{"compound": "the reaction Pt(acac)2(g) + 6 N2H4(g) → Pt(s) + 6 HCN(g) + 4 CO(g) + 7 H2(g) + 6 NH3(g)", "system": "acac: acetylacetonate", "method": "CCSD(T) with measured sublimation enthalpies", "Δ_rH(298 K) [eV]": 0.76}
{"compound": "reaction TaH3Cp2(g) + 4 SiHCl3(g) + 13/6 H2(g) → TaSi2(s) + 10/3 CH3CCH(g) + 2 SiCl2(g) + 8 HCl(g)", "method": "ωB97M-V with measured sublimation enthalpies and rev-vdW-DF2's formation energy of the solid", "remark": "this method missed its lab check", "Δ_rH(298 K) [eV]": 12.57}
{"compound": "reaction Co(acac)2(g) + BH3(g) → Co(s) + BH2OC(CH3)(CHC(CH3)(O))(g) + 2 C2H4(g) + CO2(g)", "system": "acac: acetylacetonate", "method": "ωB97M-V with measured sublimation enthalpies", "remark": "this method missed its lab check", "Δ_rH(298 K) [eV]": -0.90}
{"compound": "the reaction 5 MoOCl4(g) + 3 SiCl4(g) + 21 H2(g) → Mo5Si3(s) + 32 HCl(g) + 5 H2O(g)", "method": "CCSD(T) with measured sublimation enthalpies and rev-vdW-DF2's formation energy of the solid", "Δ_rH(298 K) [eV]": 1.03}
{"compound": "the reaction Cu(P(CH3)3)Cp(g) + 1/2 chd(g) → Cu(s) + 1/2 C6H6(g) + CpH(g) + P(CH3)3(g)", "system": "chd: 1,3-cyclohexadiene", "method": "ωB97M-V with measured sublimation enthalpies", "remark": "this method missed its lab check", "Δ_rH(298 K) [eV]": -0.36}
{"compound": "the reaction Rh(cod)Cp(g) + 5/18 (CH3)3CNH2(g) → Rh(s) + cod(g) + 35/18 CH3CCH(g) + 5/18 HCN(g)", "system": "cod: 1,5-cyclooctadiene", "method": "ωB97M(2) with measured sublimation enthalpies", "remark": "the same calculation in ωB97M-V missed its lab check", "Δ_rH(298 K) [eV]": 3.73}
{"compound": "reaction Sc(MeCp)3(g) + SiH3Cl(g) → ScSi(s) + 3 cyclo[C(CH2)CHCHCHCH](g) + 5/2 H2(g) + HCl(g)", "method": "ωB97M-V with measured sublimation enthalpies and rev-vdW-DF2's formation energy of the solid", "remark": "this method missed its lab check", "Δ_rH(298 K) [eV]": 6.11}
{"compound": "Mo(N(CH3)2)4(g) + 2SiH3CH3(g) = MoSi2(s) + 4CH3NCH2(g) + 4H2(g) + 2CH4(g)", "method": "ωB97M(2) with measured sublimation enthalpies and rev-vdW-DF2's formation energy of the solid", "remark": "the same calculation in ωB97M-V missed its lab check", "Δ_rH(298 K) [eV]": 0.15}
{"compound": "reaction Ti(N(CH3)2)2Cl2(g) + 6 SiH3Cl(g) → TiSi2(s) + 4 SiH2Cl2(g) + 2 CH3NCH2(g) + 6 H2(g)", "method": "ωB97M-V with measured sublimation enthalpies and rev-vdW-DF2's formation energy of the solid", "remark": "this method missed its lab check", "Δ_rH(298 K) [eV]": 1.18}
{"compound": "reaction MoO2(acac)2(g) + 3 HCOOH(g) → Mo(s) + 2 CH2CCHC(CH2)OH(g) + 3 CO2(g) + 4 H2O(g)", "system": "acac: acetylacetonate", "method": "ωB97M(2) with measured sublimation enthalpies", "remark": "the same calculation in ωB97M-V missed its lab check", "Δ_rH(298 K) [eV]": 4.27}
{"compound": "the reaction Ni(CH2CHCH2)2(g) + AlI3(g) + 5/2 H2(g) → NiAl(s) + 2 CH3CHCH2(g) + 3 HI(g)", "method": "CCSD(T) with measured sublimation enthalpies and rev-vdW-DF2's formation energy of the solid", "Δ_rH(298 K) [eV]": 0.12}
{"compound": "overall reaction W(CO)6(g) + 12 H2(g) → W(s) + 3 C2H4(g) + 6 H2O(g)", "method": "ωB97M(2) with measured sublimation enthalpies", "remark": "the same calculation in ωB97M-V missed its lab check", "Δ_rH(298 K) [eV]": -3.10}
{"compound": "gas–solid reaction WBr5(g) + 3/2 Si3H8(g) → WSi2(s) + 5/2 SiBr2(g) + 6 H2(g), written per WBr5 molecule", "method": "CCSD(T) with measured sublimation enthalpies and rev-vdW-DF2's formation energy of the solid", "Δ_rH(298 K) [eV]": -1.74}
{"compound": "reaction 2 Ni(CH2CHCH2)Cp(g) + 101/14 Al(CH3)3(g) → Ni2Al3(s) + 2 Al(CH3)2Cp(g) + 31/14 AlCp(g) + 11/14 H2(g) + 88/7 CH4(g)", "method": "CCSD(T) with measured sublimation enthalpies and rev-vdW-DF2's formation energy of the solid", "Δ_rH(298 K) [eV]": -6.57}
{"compound": "reaction Cu(hfac)2(g) + 7/3 Al(C2H5)3(g) → CuAl2(s) + 1/3 Al(C2H5)2(hfac)(g) + CF2CCHCCF(g) + 19/3 C2H4(g) + 10/3 CO(g) + 7 HF(g)", "system": "hfac: hexafluoroacetylacetonate", "method": "ωB97M-V with measured sublimation enthalpies and rev-vdW-DF2's formation energy of the solid", "remark": "this method missed its lab check", "Δ_rH(298 K) [eV]": 7.72}
{"compound": "reaction Ru(chd)(CO)3(g) + 1/3 O3(g) → Ru(s) + C6H6(g) + 3 CO(g) + H2O(g)", "system": "chd: 1,3-cyclohexadiene", "method": "ωB97M(2) with measured sublimation enthalpies", "remark": "the same calculation in ωB97M-V missed its lab check", "Δ_rH(298 K) [eV]": -1.07}